Simulation summary

- beta-gallium sesquioxide in No. 12, C at the O position (C_O), 3-coordinate O site, mean O–Ga bond length 1.87 Å, spin-only moments 0 μB (charge 0) and 1 μB (charge -1): HISS mass-weighted atomic displacement between the relaxed 0 and -1 charge states 4.10 amu^½ Å, largest single-atom relaxation between charge states 0 and -1 0.63 Å